Simulation summary

Measurements on ZrC (Fm-3m) find a mean surface energy of 0.9 J/m². B1 ZrC(001) (14.0 Å thick) was studied in rVV10 (remark: doubtful: it includes the strain energy of another functional's geometry), where its surface energy per unit area equals 1.8 J m-2.
Within PBEsol, the (110) surface of HfW [Pm-3m] (7.0 Å film) is found to have a surface energy per unit area of 2.4 J m-2.
In experiments on Bi (phase not stated), the mean surface energy is 0.5 J/m² (513 K). rhombohedral Bi(0001) (15.5 Å thick) was studied in r²SCAN+D3(BJ) (remark: doubtful: it includes the strain energy of another functional's geometry), where its surface energy per unit area equals 0.3 J m-2.
Within PET-OMAD-S (machine-learned potential), Nb₃CN₂(001) [Immm, No. 71] (9.5 Å thick) is found to have a surface energy per unit area of 1.8 J m-2.
Within LDA, pyrite-type PdSe₂(001) (6.1 Å thick) is found to have a surface energy per unit area of 0.4 J m-2.
CaZn₃O₄(010) [Amm2, No. 38] (3.9 Å thick) was studied in PET-OMAD-S (machine-learned potential) (remark: doubtful: the cells may differ in a second way, such as a distortion that only some of them made, so their differences needn't come from the stated change), where its surface energy per unit area equals 2.6 J m-2.
InBP₂(112̄0) [P3m1, No. 156] (7.2 Å thick) was studied in PET-OMat-S (machine-learned potential), where its surface energy per unit area equals 0.1 J m-2.
trigonal Te(0001) (15.9 Å thick) was studied in PBE, where its surface energy per unit area equals 0.4 J m-2.
CsCl(110) [Pm3̄m, No. 221] (11.2 Å thick) was studied in PBE+D4, where its surface energy per unit area equals 0.2 J m-2.
Within r2SCAN, NiZnAs₂Te₂(100) [Pmn2₁, No. 31] (6.5 Å thick) (remark: doubtful: it includes the strain energy of another functional's geometry) is found to have a surface energy per unit area of 0.4 J m-2.
TiReSi(101̄0) [P6̄2m, No. 189] (13.8 Å thick) was studied in PBE, where its surface energy per unit area equals 2.8 J m-2.
Li₂GaPTe(110) [P4/mmm, No. 123] (7.7 Å thick) was studied in PET-OMAD-S (machine-learned potential), where its surface energy per unit area equals 0.4 J m-2.